We ran DFT (r2SCAN) on Nb4FeNi (P4/mcc) and found that its density of states at the Fermi level is 0.90 per eV per atom. We ran DFT (r2SCAN) on VRuAs (P-62m) and found that its density of states at the Fermi level is 0.55 per eV per atom. We ran DFT (r2SCAN) on Y7AgS5 (Cmcm) and found that its formation energy per atom is -1.82 eV/atom. When K2NaAg2Cl7 (I4/mmm) is calculated with r²SCAN+rVV10, the calculated band gap is 0.00 eV. When Lu3IrO7 (P21/m) is calculated with DFT (r2SCAN), the electron effective mass m_n* (density of states) is 8.3 m_0, the 300 K effective density of conduction-band states N_C is 6e+20 cm^-3, the energy difference from the first conduction band to the next with the same spin is 0.00 eV, the effective mass of a hole (m*_h) is 4.4 m_0, the m_h* (DOS) is 7.7 m_0 and the N_v at 300 K is 5.3e+20 cm^-3. When BaTeSe3 (Pnma) is calculated with r²SCAN + spin-orbit coupling, the energy separation of the spin-split valence bands is 0.00 meV, the coefficient α of the SOC-induced valence-band spin splitting is 0.00 eV Å, the conduction-band spin splitting is 0.00 meV and the conduction-band spin-splitting coefficient α is 0.00 eV Å. When La3Au2In9 (Immm) is calculated with DFT (r2SCAN), the average Bader volume of La is 25.0 Å^3, the average Bader volume of Au is 26.4 Å^3 and the average Bader volume of In is 25.6 Å^3. We ran r²SCAN+rVV10 on Sr2I3Br (C2/m) and found that its b-axis hole mass m_h,b is 1.9 m_0, its effective mass of holes normal to the (100) plane is 2.0 m_0 and its hole mass parallel to the c-axis is 7.4 m_0. We ran DFT (r2SCAN) on SrAgSeF (P4/nmm) and found that its C11 is 110 GPa, its C12 is 34.3 GPa, its C13 is 44.0 GPa, its C33 is 72.9 GPa, its C44 is 32.2 GPa and its C66 is 26.5 GPa. We ran r²SCAN+rVV10 on Fr2AgCmBr6 (Fm-3m) and found that its largest spin magnetic moment in an atom-centered sphere is 6.72 μB. When Ba2GeS5 (Cm) is calculated with r²SCAN+rVV10 shifted to the HSE06 gap, the refractive index n at 26° from [100] (λ = 589 nm) is 2.32, the refractive index along the b axis at 589 nm is 2.39 and the principal refractive index at 589 nm (axis inclined 11° to c) is 2.39. When GdNiC2 (Amm2) is calculated with DFT (r2SCAN), the atomic volume is 12.4 Å³ per atom. We ran r²SCAN shifted to the HSE06 gap on K2ScIO6 (R-3m) and found that its RI (long-wavelength limit) is 1.80, its high-frequency dielectric constant is 3.24, its refractive index at 589 nm is 1.83, its zero-frequency electronic birefringence Δn(0) is 0.052, its birefringence at a wavelength of 589 nm is 0.058 and its ν_d is 39. We ran DFT (r2SCAN) on La3Mg3IrAu2 (P-62m) and found that its imaginary part of the interband dielectric function at 3 eV is 9.9 and its imaginary part of the interband dielectric function at 5 eV is 6.8. We ran r²SCAN+rVV10 on Li2SrThSe4 (P2/m) and found that its electron effective mass m_n* (density of states) is 0.85 m_0, its 300 K effective density of conduction-band states N_C is 2e+19 cm^-3, its energy separation to the next conduction band is 0.91 eV, its effective mass of a hole (m*_h) is 1.1 m_0, its m_h* (DOS) is 2.4 m_0 and its N_v at 300 K is 9.3e+19 cm^-3. We ran r²SCAN+U on szmikite (MnSO4·H2O) and found that its largest spin magnetic moment in an atom-centered sphere is 4.25 μB and its energy of the lowest competing magnetic order relative to the lowest altermagnetic order is -1.7 meV per magnetic atom. We ran DFT (r2SCAN) on Li4Be3(PO4)3I (P-43n) and found that its mean Bader effective charge Q_B of Li is 0.91 e, its mean Bader effective charge Q_B of Be is 1.77 e, its mean Bader effective charge Q_B of P is 3.90 e, its mean Bader effective charge Q_B of O is -1.65 e and its mean Bader effective charge Q_B of I is -0.83 e. When La4B2N5 (C2/m) is calculated with DFT (r2SCAN), the density of states at the Fermi level is 0.11 per eV per atom. When Ca4Pd3Sb8 (P-4m2) is calculated with r²SCAN+rVV10, the imaginary part of the interband dielectric function at 3 eV is 3.3 and the imaginary part of the interband dielectric function at 5 eV is 7.1. When Mg14MnAl (Amm2) is calculated with DFT (r2SCAN), the atomic volume is 21.5 Å³ per atom. When Sb2(SO4)3 (R-3) is calculated with DFT (r2SCAN), the ab-plane effective electron mass is 2.9 m_0 and the effective mass of electrons along the crystallographic c axis is 2.7 m_0. We ran r²SCAN + spin-orbit coupling on Pb3Bi2Se6 (R-3m) and found that its energy separation of the spin-split valence bands is 0.00 meV, its coefficient α of the SOC-induced valence-band spin splitting is 0.00 eV Å, its conduction-band spin splitting is 0.00 meV and its conduction-band spin-splitting coefficient α is 0.00 eV Å. We ran r²SCAN+U+rVV10 on CaCr2F12 (P-1) and found that its elastic shear modulus is 10.1 GPa, its tensile modulus is 25.7 GPa, its ν is 0.28, its ρ_calc is 3.17 g cm⁻³, its incompressibility K is 18.2 GPa and its universal anisotropy is 2.4. When Ga4AlSb5 (R3m) is calculated with r²SCAN+rVV10, the electron effective mass m_n* (density of states) is 0.047 m_0, the 300 K effective density of conduction-band states N_C is 2.6e+17 cm^-3, the energy separation to the next conduction band is 0.11 eV, the effective mass of a hole (m*_h) is 0.30 m_0, the m_h* (DOS) is 0.92 m_0 and the N_v at 300 K is 2.2e+19 cm^-3.